{"compound": "Al2GeTe", "space_group": "I-42d", "method": "HSE06", "computed least direct gap [eV]": 1.61, "computed band gap with spin-orbit coupling [eV]": 1.45, "computed least direct gap with spin-orbit coupling [eV]": 1.45}
{"compound": "AgCuO2", "space_group": "C2/m", "method": "r2SCAN", "reflectance (450 nm) [%]": 33, "reflectance (550 nm) [%]": 29, "reflectance (633 nm) [%]": 36, "reflectance (650 nm) [%]": 38}
{"compound": "KVO2(SO4)·3H2O", "space_group": "P21", "method": "r2SCAN", "hole mass (along b) [m_e]": 26, "hole mass (at 3° from a) [m_e]": 30}
{"compound": "SrAl12O19", "space_group": "P63/mmc", "measured": "band gap 7.6 eV (magnetoplumbite, approximate)", "method": "HSE06", "computed band gap [eV]": 6.5}